Computed values

ordered InSe0.5S0.5 (space group R3m), donors: 5, acceptors: 5, bias: 0.3 | Kwant, on bands from HSE06 with spin-orbit coupling | tunnelling current at a reverse bias of 0.3 V 4.8 log₁₀ of A/cm² | tunnelling resistance at zero bias -4.6 log₁₀ of Ω cm² | peak forward tunneling current density 3 log₁₀ of A/cm²